DFT results

With vdW-DF2, we obtain for NaAgC<sub>2</sub> (P4/mmm, no. 123) a m<sub>e</sub>* of 0.40 m₀.

Calculations on RbAgAu<sub>2</sub>Se<sub>2</sub> (C2/m, no. 12) with LDA yield a m<sub>e</sub>* of 0.30 m₀.

With MGGAC, we obtain for Sr<sub>3</sub>Zn<sub>3</sub>BiAs<sub>2</sub>H<sub>3</sub> (R3, no. 146) a m<sub>e</sub>* of 0.33 m₀.

Calculations on In<sub>5</sub>P<sub>4</sub>As (R3m, no. 160) with LDA (remark: doubtful: the gap is so narrow that the bands may be inverted) yield a m<sub>e</sub>* of 0.02 m₀.

With r2SCAN, we obtain for Be2HgZnS4 (Cm) a m<sub>e</sub>* of 0.24 m₀.

With r2SCAN, we obtain for Zr<sub>2</sub>SnS<sub>6</sub> (C2/m, no. 12) a m<sub>e</sub>* of 0.62 m₀.

Calculations on Cs2HgGeS4 (C2) with PBEsol yield a m<sub>e</sub>* of 0.44 m₀.

With mBJ, we obtain for CdPb<sub>2</sub>I<sub>6</sub> (C2/m, no. 12) a m<sub>e</sub>* of 0.57 m₀.

With HSE06, we obtain for Mg2Hg2SSe3 (P3m1) a m<sub>e</sub>* of 0.11 m₀.

Calculations on Ca<sub>2</sub>LaTaO<sub>6</sub> (C2/m, no. 12) with v2-sregTM yield a m<sub>e</sub>* of 0.77 m₀.

With r2SCAN, we obtain for Ba<sub>2</sub>LaAsO<sub>6</sub> (C2/m, no. 12) (remark: doubtful) a m<sub>e</sub>* of 0.57 m₀.

Calculations on CsKLi4LaAcAs4 (Cm) with PBEsol (remark: doubtful) yield a m<sub>e</sub>* of 0.55 m₀.

With PBEsol+D3(BJ), we obtain for HgGaI<sub>4</sub> (P-1, no. 2) a m<sub>e</sub>* of 1.31 m₀.

Calculations on As<sub>2</sub>SSe<sub>2</sub> (C2/m, no. 12) with r²SCAN+D3(BJ) yield a m<sub>e</sub>* of 0.17 m₀.

Calculations on ScSi<sub>2</sub>TaO<sub>8</sub> (I-4m2, no. 119) with HSE06 yield a m<sub>e</sub>* of 1.72 m₀.

With PBEsol, we obtain for Rb<sub>2</sub>Na<sub>2</sub>HfTe<sub>4</sub> (C222, no. 21) a m<sub>e</sub>* of 1.09 m₀.